DFT results

## Al2 La1 O6 Y1 (P2$_1$/m)
G0W0 with the Bethe-Salpeter equation (from r²SCAN) results
calculated optical bandgap at the G0W0/BSE level: 6.47 eV
lowest direct exciton energy (G0W0+BSE): 6.54 eV
calculated E$_b$ of the optical-gap exciton: 0.49 eV

## Cl3 K1 (Pnma)
G0W0 with the Bethe-Salpeter equation (from r²SCAN) results
calculated optical bandgap at the G0W0/BSE level: 3.02 eV
lowest direct exciton energy (G0W0+BSE): 3.11 eV
calculated E$_b$ of the optical-gap exciton: 2.43 eV